Formula	Space group	Case	Theory	Remark	Result
In3Te2	C2/m	-	r2SCAN+SOC	-	volume 31.0 Å³/atom
CaRhN	P4/mmm	-	optB88-vdW	-	formation energy -0.96 eV/atom
CaTlNaS2	C2/m	-	r2SCAN+SOC	-	calculated smallest direct gap 2.309 eV
ZnHgTe2	P-4m2	-	WC	-	lowest optical phonon at the zone centre (negative if imaginary) 21.59 cm⁻¹
Ni5SiAs	P4/mmm	-	SevenNet-l3i5 (machine-learned potential)	-	shear modulus (Hill average) 57.01 GPa; Young's modulus (Hill average) 154.0 GPa; elastic constant C11 238.3 GPa; elastic constant C12 132.7 GPa; elastic constant C13 153.7 GPa; elastic constant C33 195.0 GPa
ScSbSe3	P21/m	-1% uniaxial strain parallel to [100]	PET-OMAD-S+D3(BJ) (machine-learned potential)	without LO-TO splitting	highest zone-center phonon frequency 270 cm-1
Ag2Y2Ba2SeS5	Cm	-	r2SCAN meta-GGA	-	lowest optical phonon at the zone centre (negative if imaginary) 16.43 cm⁻¹; mean electronic relative permittivity 6.087; long-wavelength refractive index (mean over directions) 2.467
B3As2Sb	P3m1	biaxially strained by -0.75% in the (10-10) plane	HSE06 hybrid DFT	-	calculated smallest direct gap 2.262 eV
Mg2CdHg4S7	R3m	-	AM05	-	volume 25.0 Å³/atom
Al2InN3	P-3m1	P = 9 GPa	r2SCAN meta-GGA	-	change in volume -3.419 %
In4P2BiSb	P-4m2	-	AM05	-	calculated band gap 0.00 eV
InMnAgSe3	P1	-	DFT (PBEsol)	-	shear modulus (Hill average) 13.14 GPa; Young's modulus (Hill average) 36.43 GPa; highest zone-centre vibration of the computed cell 235.0 cm⁻¹; largest spin moment on one atom 4.077 μB; Poisson's ratio (Hill average) 0.386; longitudinal speed of sound in a polycrystal 3.585 km/s